Task: estimate the rev-vdW-DF2 result for the band of the twist of CH2 bonded to two C (mixed with the rock of CH3 bonded to C; bend of CH bonded to two C and Ru; one mode per cell) at the reacting site before the step O-H* + O-Ru(EtCp)* → (O)2Ru* + EtCpH (earlier: Ru(EtCp)(dmpd) binds at O-H and loses dmpd as Hdmpd; dmpd = 2,4-dimethylpentadienyl) on a-SiO2 (4.1 OH/nm²) (lateral cell size 1.5 nm²) (remark: such values missed their lab check in r2SCAN+rVV10; one small patch, and a learned potential made the glass).
Answer: harmonic vibrational frequency 1247 1/cm